Simulation summary

- F₁₀Fe₃Li₅O₂ in P1, #1: hybrid DFT (HSE06) sizes of the largest moments within atomic spheres (Fe) 4.06 μB, sizes of the largest moments within atomic spheres (F) 0.12 μB
- MgMnO₆Si₂ in C2/c, #15: hybrid DFT (HSE06) sizes of the largest moments within atomic spheres (Mn) 4.21 μB
- Ni₇O₁₂Y in Im3̄, #204: hybrid DFT (HSE06) sizes of the largest moments within atomic spheres (Ni) 1.11 μB
- Cr₂F₆Li in Pc, #7: hybrid DFT (HSE06) sizes of the largest moments within atomic spheres (Cr) 3.15 μB